Relaxed structures from a DFT study of these cases:
- an S vacancy with added H near the interface of amorphous HfO2 on monolayer MoS2
- an S vacancy near the interface of amorphous HfO2 on monolayer MoS2

They can include metastable forms and reference structures, such as a clean host or a free molecule. Learned potentials proposed many of the starting structures, and made any amorphous part.

A periodic cell (H9Hf46Mo16O96S31, charge -1), relaxed in r2SCAN+rVV10:
198
Lattice="12.6898 0 0 0 10.9897 0 0 0 19.6023" pbc="T T T"
S 4.486 1.419 1.448
S 1.301 1.419 1.5
S 7.677 1.411 1.478
S 12.465 4.148 1.534
S 6.075 4.172 1.501
S 9.299 4.164 1.517
S 1.353 6.886 1.527
S 7.654 6.923 1.514
S 10.865 6.899 1.501
S 2.924 9.626 1.486
S 9.259 9.691 1.531
S 12.454 9.662 1.499
S 10.855 1.424 1.556
S 2.946 4.13 1.566
S 4.484 6.918 1.564
S 6.067 9.711 1.553
Mo 2.893 0.486 2.99
Mo 6.084 0.647 3.043
Mo 7.686 3.254 3.042
Mo 10.867 8.739 3.043
Mo 9.237 0.523 3.086
Mo 12.443 0.486 3.086
Mo 1.345 3.208 3.103
Mo 4.612 3.17 3.061
Mo 10.867 3.261 3.102
Mo 2.931 5.973 3.106
Mo 6.088 5.986 3.087
Mo 9.257 6.007 3.058
Mo 12.453 5.988 3.079
Mo 1.348 8.73 3.064
Mo 4.483 8.763 3.093
Mo 7.656 8.758 3.064
H 4.203 1.256 4.017
S 1.371 1.371 4.625
S 3.009 4.079 4.633
S 6.123 4.109 4.645
S 9.256 4.184 4.623
S 1.35 6.902 4.648
S 4.516 6.917 4.649
S 7.669 6.927 4.623
S 10.839 6.912 4.6
S 9.26 9.636 4.581
S 12.453 9.626 4.603
S 2.921 9.705 4.626
S 6.066 9.771 4.609
S 10.827 1.411 4.651
S 7.621 1.481 4.656
S 12.463 4.17 4.65
H 8.988 10.124 6.664
H 11.305 7.438 6.898
H 8.987 3.397 7.137
O 2.487 2.038 7.235
O 11.893 10.67 7.283
O 12.048 2.581 7.359
H 6.282 5.426 7.407
O 12.144 7.513 7.372
O 9.136 10.782 7.356
Hf 10.709 1.198 7.52
O 1.577 4.758 7.611
O 6.683 6.3 7.555
O 3.629 6.617 7.625
O 5.316 3.872 7.786
O 4.293 9.784 7.823
O 8.927 2.82 7.92
O 1.892 9.769 7.974
O 5.157 1.084 8.248
Hf 3.085 0.507 8.31
Hf 1.034 2.847 8.34
Hf 3.581 4.724 8.251
O 11.007 4.984 8.35
Hf 12.646 9.287 8.408
O 7.55 8.969 8.476
Hf 6.579 2.586 8.643
Hf 0.09 5.817 8.559
Hf 3.243 8.211 8.638
Hf 5.967 10.207 8.838
O 1.289 7.498 9.07
O 7.485 0.67 9.244
O 1.031 1.104 9.298
Hf 7.186 7.037 9.258
O 10.443 0.723 9.429
O 9.099 6.426 9.421
O 10.694 8.847 9.414
Hf 9.088 10.059 9.395
O 2.974 3.198 9.577
O 7.457 4.404 9.557
Hf 9.591 4.394 9.603
O 5.282 8.076 9.578
O 0.592 4.255 9.914
O 3.679 5.561 10.14
O 3.158 0.174 10.317
O 12.171 6.541 10.437
O 0.434 9.694 10.365
O 5.937 2.534 10.512
O 11.112 3.19 10.576
O 3.046 8.288 10.773
O 8.427 8.535 10.847
O 5.78 10.567 10.774
Hf 10.198 7.35 10.936
O 8.547 2.65 11.003
O 6.49 6.223 11.096
Hf 1.155 0.514 11.19
Hf 0.866 7.919 11.178
Hf 10.299 1.564 11.309
Hf 4.605 6.955 11.303
O 8.864 10.928 11.309
Hf 7.091 1.062 11.419
Hf 2.907 4.008 11.424
O 10.241 5.335 11.381
Hf 6.828 4.159 11.547
Hf 12.183 4.675 11.629
Hf 4.026 10.178 11.85
O 1.493 5.462 11.958
O 1.775 2.304 12.085
O 11.629 8.256 12.127
O 12.036 0.758 12.192
O 4.86 4.272 12.258
O 5.236 8.599 12.48
O 2.068 10.249 12.494
Hf 8.251 9.298 12.758
O 4.535 0.614 13.048
O 6.845 2.438 13.031
O 8.186 4.681 13.025
O 9.272 7.395 12.986
O 1.5 7.895 13.039
O 3.747 6.56 13.147
O 7.132 10.885 13.181
O 9.801 1.696 13.293
O 12.304 3.587 13.362
O 9.948 9.834 13.515
O 2.769 4.036 13.668
O 12.191 6.16 13.655
Hf 1.779 6.082 13.992
Hf 11.175 0.361 14.134
Hf 1.318 2.601 14.134
Hf 11.052 7.946 14.06
O 6.018 5.962 14.183
Hf 8.531 3.022 14.276
Hf 5.029 7.762 14.333
Hf 5.894 0.891 14.449
Hf 4.63 4.481 14.434
Hf 8.054 6.29 14.388
O 7.188 8.322 14.392
Hf 1.601 9.46 14.386
O 12.25 9.593 14.547
O 1.706 0.547 14.662
O 3.555 9.104 14.837
O 4.781 2.513 15.115
O 9.997 6.177 15.13
Hf 11.564 4.787 15.173
O 12.44 1.766 15.336
O 0.934 4.57 15.321
O 1.359 7.541 15.383
O 7.524 1.794 15.532
O 10.184 3.277 15.453
O 7.812 4.535 15.502
O 3.429 5.828 15.475
O 5.708 10.301 15.661
O 10.179 0.54 15.804
O 9.923 8.717 15.873
O 2.259 2.603 16.098
O 11.987 6.557 16.414
O 5.246 7.801 16.357
O 7.854 6.933 16.468
O 5.29 4.512 16.582
Hf 7.086 8.894 16.595
O 1.64 9.684 16.642
Hf 1.279 0.727 16.71
Hf 3.901 9.521 16.848
Hf 11.222 2.095 17.032
Hf 4.231 2.474 17.084
Hf 10.169 7.121 17.11
O 8.078 10.534 17.15
O 11.829 4.094 17.153
O 3.343 0.538 17.281
Hf 1.224 3.994 17.29
Hf 7.204 5.073 17.325
Hf 0.823 7.739 17.251
O 12.073 0.128 17.394
Hf 3.806 5.999 17.446
Hf 10.258 10.193 17.356
Hf 7.744 1.556 17.506
O 1.624 5.934 17.842
O 3.062 7.922 17.788
O 5.798 1.586 17.892
O 11.6 8.479 17.925
O 0.539 2.22 17.997
O 3.249 4.01 18.033
O 7.839 3.439 18.127
O 5.656 9.415 18.136
O 9.749 1.274 18.183
O 9.167 5.666 18.217
O 8.943 8.517 18.244
O 5.675 6.087 18.498
H 5.854 10.232 18.616
H 9.536 4.906 18.683
H 5.83 6.824 19.102
H 8.814 8.368 19.188

A periodic cell (H9Hf46Mo16O96S31, charge -1, net moment 2 μB), relaxed in r2SCAN+rVV10:
198
Lattice="12.6898 0 0 0 10.9897 0 0 0 19.6023" pbc="T T T"
S 4.441 1.403 1.436
S 1.268 1.405 1.521
S 7.634 1.406 1.484
S 2.845 4.146 1.529
S 6.045 4.15 1.488
S 9.237 4.141 1.538
S 12.396 4.143 1.545
S 1.293 6.895 1.529
S 4.431 6.9 1.547
S 7.622 6.9 1.511
S 10.812 6.89 1.511
S 2.877 9.642 1.495
S 6.035 9.642 1.519
S 9.22 9.676 1.537
S 12.41 9.662 1.516
S 10.814 1.415 1.572
Mo 2.883 0.496 3.022
Mo 6.019 0.504 3.013
Mo 4.46 3.213 3.013
Mo 9.192 0.505 3.089
Mo 12.403 0.48 3.105
Mo 1.292 3.221 3.107
Mo 7.616 3.232 3.058
Mo 10.81 3.249 3.119
Mo 2.872 5.965 3.096
Mo 6.038 5.97 3.067
Mo 9.208 5.988 3.069
Mo 12.399 5.985 3.087
Mo 1.306 8.732 3.072
Mo 4.455 8.742 3.081
Mo 7.61 8.733 3.067
Mo 10.822 8.728 3.056
H 4.449 1.401 3.954
S 1.337 1.38 4.635
S 7.547 1.415 4.626
S 2.925 4.093 4.645
S 6.015 4.106 4.608
S 9.188 4.163 4.639
S 1.304 6.9 4.648
S 4.469 6.896 4.631
S 7.614 6.902 4.621
S 10.789 6.902 4.614
S 9.211 9.623 4.587
S 12.411 9.618 4.616
S 2.9 9.693 4.629
S 6.018 9.701 4.63
S 10.777 1.398 4.666
S 12.405 4.169 4.659
H 8.991 10.128 6.668
H 11.312 7.438 6.909
H 9.001 3.399 7.143
O 2.504 2.04 7.239
O 11.914 10.676 7.29
O 12.063 2.582 7.361
H 6.294 5.428 7.411
O 12.155 7.514 7.376
O 9.158 10.777 7.364
Hf 10.723 1.199 7.526
O 1.594 4.761 7.618
O 6.699 6.299 7.564
O 3.647 6.617 7.637
O 5.333 3.873 7.796
O 4.31 9.788 7.829
O 8.94 2.818 7.923
O 1.908 9.773 7.978
Hf 3.102 0.511 8.317
O 5.174 1.085 8.256
Hf 1.048 2.85 8.344
Hf 3.598 4.724 8.263
O 11.021 4.985 8.352
Hf 12.662 9.288 8.411
O 7.567 8.969 8.483
Hf 0.105 5.818 8.564
Hf 3.259 8.215 8.642
Hf 6.596 2.587 8.651
Hf 5.984 10.207 8.845
O 1.304 7.501 9.073
O 7.502 0.669 9.25
O 1.049 1.107 9.303
Hf 7.205 7.036 9.265
O 10.459 0.723 9.435
O 9.117 6.427 9.427
O 10.713 8.846 9.42
Hf 9.106 10.058 9.401
O 2.987 3.199 9.586
O 7.476 4.405 9.564
Hf 9.609 4.395 9.609
O 5.3 8.079 9.583
O 0.599 4.255 9.912
O 3.704 5.556 10.153
O 3.176 0.176 10.324
O 12.192 6.542 10.445
O 0.45 9.698 10.367
O 5.955 2.534 10.52
O 11.128 3.19 10.582
O 3.063 8.289 10.775
O 5.796 10.568 10.78
Hf 10.218 7.35 10.942
O 8.446 8.534 10.854
O 8.564 2.649 11.008
O 6.508 6.224 11.104
Hf 1.174 0.517 11.194
Hf 0.883 7.926 11.181
Hf 10.317 1.563 11.314
Hf 4.624 6.962 11.306
O 8.882 10.927 11.316
Hf 7.11 1.061 11.424
Hf 2.938 4.003 11.437
O 10.26 5.335 11.385
Hf 6.85 4.159 11.555
Hf 12.204 4.674 11.635
Hf 4.044 10.183 11.858
O 1.516 5.448 11.966
O 1.797 2.302 12.093
O 11.649 8.259 12.132
O 12.054 0.759 12.197
O 4.885 4.262 12.273
O 5.252 8.601 12.488
O 2.083 10.246 12.496
Hf 8.271 9.298 12.764
O 6.868 2.436 13.039
O 8.207 4.68 13.032
O 9.293 7.394 12.993
O 1.52 7.89 13.041
O 4.551 0.619 13.054
O 3.768 6.557 13.149
O 7.149 10.882 13.185
O 9.82 1.696 13.299
O 12.323 3.584 13.368
O 9.967 9.834 13.522
O 2.793 4.033 13.679
O 12.21 6.158 13.657
Hf 1.802 6.079 13.996
Hf 11.195 0.361 14.138
Hf 1.339 2.6 14.141
Hf 11.073 7.944 14.066
O 6.04 5.962 14.191
Hf 8.552 3.02 14.284
Hf 5.049 7.76 14.339
Hf 4.654 4.479 14.444
Hf 8.075 6.289 14.394
O 7.208 8.32 14.398
Hf 1.618 9.457 14.389
Hf 5.915 0.891 14.453
O 12.27 9.593 14.551
O 1.726 0.544 14.666
O 3.572 9.101 14.838
O 4.803 2.511 15.126
O 10.017 6.174 15.137
Hf 11.585 4.785 15.177
O 12.461 1.764 15.343
O 0.955 4.569 15.325
O 1.377 7.539 15.386
O 7.544 1.793 15.54
O 10.205 3.275 15.46
O 7.831 4.534 15.508
O 3.451 5.832 15.48
O 5.726 10.296 15.656
O 10.201 0.539 15.809
O 9.948 8.714 15.876
O 2.281 2.601 16.104
O 12.008 6.553 16.419
O 5.264 7.801 16.365
O 7.875 6.934 16.474
O 5.311 4.513 16.588
Hf 7.102 8.894 16.598
O 1.658 9.682 16.645
Hf 1.298 0.725 16.715
Hf 3.916 9.519 16.848
Hf 11.243 2.094 17.038
Hf 4.252 2.468 17.093
Hf 10.191 7.119 17.115
O 8.099 10.532 17.148
O 11.851 4.092 17.159
O 3.362 0.536 17.284
Hf 1.246 3.992 17.295
Hf 7.225 5.074 17.332
Hf 0.843 7.737 17.256
O 12.094 0.127 17.4
Hf 10.279 10.191 17.358
Hf 7.766 1.554 17.514
Hf 3.827 6 17.453
O 1.647 5.931 17.847
O 3.081 7.922 17.794
O 5.818 1.573 17.898
O 11.623 8.475 17.931
O 0.561 2.219 18.003
O 3.271 4.008 18.038
O 7.858 3.437 18.129
O 5.669 9.448 18.13
O 9.77 1.27 18.188
O 9.188 5.664 18.224
O 8.967 8.517 18.249
O 5.695 6.086 18.503
H 5.857 10.3 18.552
H 9.558 4.902 18.687
H 5.853 6.801 19.131
H 8.846 8.375 19.194

A periodic cell (H9Hf46Mo16O96S31, charge -3), relaxed in r2SCAN+rVV10:
198
Lattice="12.6898 0 0 0 10.9897 0 0 0 19.6023" pbc="T T T"
S 4.402 1.497 1.402
S 7.644 1.511 1.44
S 1.246 1.508 1.526
S 2.776 4.247 1.498
S 6.011 4.211 1.478
S 9.212 4.247 1.531
S 12.346 4.244 1.533
S 1.24 6.992 1.503
S 4.386 6.974 1.492
S 7.582 6.994 1.479
S 10.774 6.994 1.498
S 2.825 9.708 1.452
S 5.978 9.781 1.508
S 9.185 9.784 1.509
S 12.37 9.776 1.501
S 10.794 1.527 1.577
Mo 2.876 0.529 2.983
Mo 6.034 0.686 2.966
Mo 4.358 3.306 2.976
Mo 7.61 3.305 3.036
Mo 5.994 6.05 3.027
Mo 1.264 8.825 3.047
Mo 4.383 8.809 3.031
Mo 7.562 8.835 3.023
Mo 10.783 8.835 3.035
Mo 9.162 0.612 3.077
Mo 12.379 0.586 3.098
Mo 1.248 3.35 3.096
Mo 10.77 3.367 3.123
Mo 2.829 6.054 3.061
Mo 9.172 6.097 3.057
Mo 12.351 6.084 3.073
H 4.326 1.572 3.895
S 1.346 1.469 4.601
S 7.518 1.525 4.642
S 2.887 4.195 4.639
S 5.958 4.179 4.565
S 9.14 4.274 4.633
S 1.269 6.993 4.622
S 4.433 6.978 4.585
S 7.553 7.007 4.585
S 10.751 7.015 4.603
S 9.152 9.718 4.552
S 12.378 9.718 4.593
S 2.875 9.766 4.617
S 5.954 9.838 4.557
S 10.745 1.502 4.68
S 12.368 4.279 4.659
H 8.97 10.133 6.631
H 11.449 7.435 6.749
H 8.961 3.376 7.122
O 2.528 2.048 7.274
H 6.307 5.431 7.335
O 11.935 10.689 7.324
O 12.052 2.584 7.42
O 12.189 7.506 7.373
O 9.176 10.73 7.367
Hf 10.716 1.196 7.472
O 1.591 4.747 7.641
O 6.701 6.284 7.576
O 3.66 6.591 7.654
O 5.34 3.845 7.813
O 4.314 9.767 7.845
O 8.922 2.824 7.926
O 1.915 9.754 8
Hf 3.601 4.696 8.247
Hf 3.11 0.494 8.317
O 5.18 1.065 8.27
Hf 1.054 2.837 8.359
O 11.025 4.976 8.369
Hf 12.667 9.276 8.407
O 7.57 8.946 8.496
Hf 6.607 2.568 8.645
Hf 0.106 5.81 8.559
Hf 3.264 8.193 8.645
Hf 5.991 10.188 8.843
O 1.314 7.477 9.093
O 7.507 0.646 9.251
O 1.067 1.091 9.315
Hf 7.207 7.013 9.267
O 10.431 0.732 9.409
O 9.121 6.41 9.434
O 10.724 8.835 9.433
Hf 9.115 10.045 9.388
O 2.998 3.188 9.605
O 7.478 4.393 9.579
Hf 9.611 4.377 9.607
O 5.306 8.056 9.589
O 0.609 4.241 9.931
O 3.707 5.542 10.153
O 3.19 0.162 10.33
O 12.192 6.528 10.447
O 0.46 9.68 10.374
O 5.969 2.511 10.523
O 11.129 3.179 10.591
O 3.071 8.277 10.781
O 5.807 10.545 10.784
Hf 10.222 7.337 10.945
O 8.453 8.515 10.862
O 8.567 2.626 11.008
O 6.513 6.204 11.115
Hf 1.187 0.498 11.199
Hf 0.888 7.906 11.187
Hf 10.321 1.541 11.297
Hf 4.63 6.942 11.303
O 8.886 10.906 11.316
Hf 7.117 1.039 11.429
Hf 2.935 4 11.438
O 10.262 5.322 11.39
Hf 6.854 4.135 11.562
Hf 12.204 4.664 11.636
Hf 4.054 10.162 11.861
O 1.513 5.449 11.973
O 1.805 2.285 12.101
O 11.656 8.239 12.138
O 12.059 0.742 12.185
O 4.886 4.234 12.272
O 5.258 8.581 12.489
O 2.097 10.231 12.505
Hf 8.274 9.275 12.77
O 6.874 2.41 13.047
O 8.218 4.65 13.034
O 9.302 7.373 12.999
O 1.529 7.88 13.049
O 4.571 0.584 13.069
O 3.768 6.537 13.141
O 7.159 10.862 13.198
O 9.825 1.676 13.291
O 12.332 3.575 13.37
O 9.973 9.814 13.52
O 2.792 4.023 13.683
O 12.217 6.147 13.669
Hf 1.805 6.068 14.005
Hf 11.2 0.346 14.133
Hf 1.342 2.587 14.146
Hf 11.077 7.928 14.077
O 6.046 5.934 14.17
Hf 8.553 2.989 14.3
Hf 5.05 7.73 14.339
Hf 4.657 4.459 14.449
Hf 8.08 6.265 14.395
O 7.21 8.291 14.396
Hf 1.63 9.442 14.4
Hf 5.928 0.863 14.479
O 12.279 9.58 14.542
O 1.73 0.531 14.666
O 3.584 9.086 14.849
O 4.801 2.485 15.118
O 10.024 6.151 15.141
Hf 11.59 4.768 15.185
O 12.461 1.751 15.334
O 0.961 4.559 15.333
O 1.373 7.527 15.394
O 10.213 3.255 15.453
O 7.831 4.512 15.502
O 3.462 5.827 15.473
O 7.552 1.764 15.563
O 5.73 10.275 15.693
O 10.213 0.516 15.8
O 9.963 8.684 15.871
O 2.275 2.588 16.103
O 5.268 7.763 16.346
O 12.014 6.533 16.433
O 7.885 6.899 16.468
O 5.319 4.497 16.561
Hf 7.113 8.851 16.634
O 1.667 9.668 16.647
Hf 1.305 0.711 16.716
Hf 3.94 9.509 16.867
Hf 11.245 2.071 17.04
Hf 4.251 2.462 17.093
Hf 10.199 7.1 17.128
O 8.117 10.503 17.107
O 11.852 4.072 17.155
O 3.369 0.522 17.271
Hf 1.248 3.98 17.307
Hf 7.242 5.04 17.34
Hf 0.852 7.725 17.273
O 12.104 0.104 17.379
Hf 10.285 10.174 17.365
Hf 3.841 5.992 17.458
Hf 7.754 1.504 17.559
O 1.653 5.92 17.837
O 3.081 7.907 17.775
O 5.812 1.601 17.888
O 11.622 8.464 17.925
O 0.556 2.199 17.988
O 3.275 4.005 18.018
O 7.92 3.4 18.078
O 5.689 9.316 18.14
O 9.784 1.214 18.179
O 9.185 5.652 18.224
O 8.955 8.501 18.239
O 5.709 6.04 18.481
H 9.53 4.954 18.799
H 5.863 9.832 18.947
H 8.829 8.371 19.189
H 5.838 6.576 19.276

A periodic cell (H9Hf46Mo16O96S31, charge -2, net moment 1 μB), relaxed in r2SCAN+rVV10:
198
Lattice="12.6898 0 0 0 10.9897 0 0 0 19.6023" pbc="T T T"
S 4.433 1.421 1.425
S 1.272 1.429 1.532
S 7.614 1.421 1.491
S 2.82 4.175 1.513
S 6.058 4.169 1.475
S 9.233 4.158 1.542
S 12.387 4.168 1.546
S 1.283 6.927 1.523
S 4.425 6.911 1.523
S 7.628 6.919 1.504
S 10.808 6.914 1.512
S 6.043 9.645 1.503
S 2.876 9.662 1.487
S 9.221 9.7 1.533
S 12.411 9.695 1.519
S 10.811 1.443 1.577
Mo 2.909 0.505 3.028
Mo 5.973 0.468 3.003
Mo 4.445 3.26 2.977
Mo 6.035 5.986 3.05
Mo 9.185 0.528 3.083
Mo 12.399 0.509 3.108
Mo 1.289 3.259 3.106
Mo 7.604 3.259 3.056
Mo 10.804 3.276 3.126
Mo 2.863 5.984 3.079
Mo 9.207 6.007 3.07
Mo 12.393 6.011 3.086
Mo 4.466 8.744 3.061
Mo 7.608 8.748 3.06
Mo 1.309 8.759 3.069
Mo 10.822 8.753 3.055
H 4.462 1.603 3.935
S 1.349 1.402 4.628
S 7.511 1.414 4.606
S 2.931 4.118 4.636
S 5.996 4.129 4.595
S 9.175 4.182 4.642
S 1.306 6.925 4.64
S 4.465 6.907 4.61
S 7.607 6.918 4.613
S 10.787 6.928 4.614
S 9.203 9.648 4.579
S 12.416 9.645 4.614
S 2.924 9.704 4.63
S 6 9.701 4.639
S 10.764 1.423 4.676
S 12.403 4.197 4.661
H 8.979 10.131 6.651
H 11.389 7.436 6.816
H 8.979 3.39 7.131
O 2.515 2.047 7.26
O 11.923 10.682 7.307
O 12.055 2.583 7.391
H 6.295 5.426 7.383
O 12.177 7.511 7.375
O 9.164 10.754 7.367
Hf 10.718 1.196 7.499
O 1.591 4.754 7.63
O 6.695 6.29 7.574
O 3.651 6.605 7.648
O 5.335 3.861 7.806
O 4.31 9.779 7.84
O 8.926 2.821 7.922
O 1.911 9.765 7.991
Hf 3.105 0.504 8.318
O 5.176 1.077 8.263
Hf 3.597 4.71 8.256
Hf 1.049 2.844 8.353
O 11.023 4.981 8.362
Hf 12.664 9.283 8.41
O 7.568 8.957 8.491
Hf 6.6 2.579 8.647
Hf 0.105 5.815 8.563
Hf 3.26 8.205 8.645
Hf 5.987 10.198 8.843
O 1.308 7.49 9.086
O 7.503 0.659 9.251
O 1.056 1.1 9.31
Hf 7.204 7.025 9.267
O 10.444 0.728 9.422
O 9.118 6.419 9.431
O 10.718 8.841 9.427
Hf 9.11 10.051 9.395
O 2.991 3.195 9.598
O 7.476 4.401 9.572
Hf 9.609 4.387 9.609
O 5.302 8.068 9.588
O 0.604 4.25 9.924
O 3.703 5.551 10.155
O 3.181 0.172 10.328
O 12.191 6.536 10.447
O 0.454 9.69 10.372
O 5.96 2.524 10.521
O 11.128 3.186 10.587
O 3.067 8.285 10.78
O 5.8 10.557 10.781
Hf 10.219 7.344 10.944
O 8.449 8.526 10.858
O 8.565 2.639 11.007
O 6.509 6.215 11.111
Hf 1.179 0.509 11.197
Hf 0.884 7.917 11.185
Hf 10.318 1.553 11.305
Hf 4.626 6.953 11.306
O 8.883 10.918 11.315
Hf 7.112 1.051 11.424
Hf 2.935 4.004 11.439
O 10.26 5.329 11.388
Hf 6.85 4.148 11.558
Hf 12.203 4.67 11.636
Hf 4.047 10.173 11.859
O 1.512 5.451 11.971
O 1.799 2.296 12.098
O 11.65 8.25 12.136
O 12.055 0.752 12.192
O 4.884 4.251 12.274
O 5.254 8.593 12.49
O 2.088 10.24 12.501
Hf 8.271 9.289 12.765
O 6.871 2.425 13.041
O 8.211 4.668 13.033
O 9.295 7.385 12.996
O 1.522 7.886 13.046
O 4.559 0.606 13.057
O 3.768 6.549 13.148
O 7.152 10.874 13.188
O 9.821 1.689 13.294
O 12.326 3.582 13.371
O 9.968 9.827 13.52
O 2.79 4.031 13.683
O 12.212 6.155 13.667
Hf 1.801 6.076 14.002
Hf 11.194 0.357 14.136
Hf 1.339 2.596 14.144
Hf 11.072 7.939 14.071
O 6.042 5.953 14.184
Hf 8.552 3.009 14.29
Hf 5.049 7.749 14.341
Hf 4.653 4.474 14.448
Hf 8.077 6.28 14.395
O 7.209 8.309 14.398
Hf 1.619 9.452 14.394
Hf 5.919 0.882 14.461
O 12.27 9.589 14.546
O 1.726 0.539 14.666
O 3.572 9.091 14.841
O 4.8 2.501 15.121
O 10.02 6.167 15.14
Hf 11.586 4.779 15.184
O 12.459 1.758 15.339
O 0.957 4.566 15.332
O 1.368 7.535 15.391
O 7.546 1.783 15.549
O 10.208 3.267 15.458
O 7.831 4.526 15.505
O 3.454 5.835 15.479
O 5.725 10.284 15.658
O 10.203 0.53 15.805
O 9.953 8.702 15.873
O 2.277 2.596 16.104
O 12.008 6.54 16.435
O 5.265 7.789 16.362
O 7.878 6.921 16.471
O 5.313 4.508 16.573
Hf 7.104 8.878 16.609
O 1.658 9.677 16.645
Hf 1.299 0.72 16.715
Hf 3.92 9.515 16.851
Hf 11.243 2.084 17.04
Hf 4.251 2.465 17.091
Hf 10.192 7.113 17.124
O 8.1 10.522 17.131
O 11.851 4.082 17.159
O 3.364 0.53 17.275
Hf 1.246 3.986 17.302
Hf 7.232 5.062 17.336
Hf 0.845 7.732 17.266
O 12.095 0.118 17.39
Hf 10.279 10.185 17.361
Hf 7.761 1.536 17.532
Hf 3.831 5.997 17.458
O 1.65 5.926 17.844
O 3.078 7.917 17.783
O 5.814 1.577 17.89
O 11.62 8.473 17.928
O 0.558 2.209 17.997
O 3.273 4.006 18.028
O 7.879 3.423 18.11
O 5.67 9.415 18.128
O 9.774 1.246 18.183
O 9.185 5.657 18.223
O 8.96 8.513 18.243
O 5.701 6.063 18.49
H 5.861 10.211 18.643
H 9.542 4.927 18.744
H 5.842 6.666 19.231
H 8.836 8.394 19.193
